First-principles data

- HfGaAl (space group P4/nmm): PET-MAD-S 1.6 (machine-learned potential) isotropic shear modulus μ (Hill approximation) 58.90 GPa, E_Hill 150.9 GPa, elastic modulus C11 192.9 GPa, elastic modulus C12 100.7 GPa, elastic modulus C13 53.91 GPa, elastic modulus C33 233.2 GPa
- AlIn5Sb6 (space group P31m): DFT-PBEsol isotropic shear modulus μ (Hill approximation) 21.04 GPa, E_Hill 54.35 GPa, maximum zone-centre phonon frequency ω_max of the modelled cell 292.8 cm⁻¹, energy relative to the composition-weighted average of InSb and AlSb in their P63mc forms 1.841 meV per atom, νH 0.292, empirically estimated Vickers hardness 3.177 GPa
- Pt2PdNi3 (space group P3m1): PET-OMat-S (machine-learned potential) isotropic shear modulus μ (Hill approximation) 76.64 GPa, E_Hill 204.3 GPa, elastic modulus C11 332.3 GPa, elastic modulus C12 156.2 GPa, elastic modulus C13 132.8 GPa, elastic modulus C33 326.5 GPa
- Ir5Pt (space group P4/mmm): PET-MAD-S 1.6 (machine-learned potential) isotropic shear modulus μ (Hill approximation) 161.2 GPa, E_Hill 403.8 GPa, elastic modulus C11 500.3 GPa, elastic modulus C12 136.1 GPa, elastic modulus C13 180.1 GPa, elastic modulus C33 449.1 GPa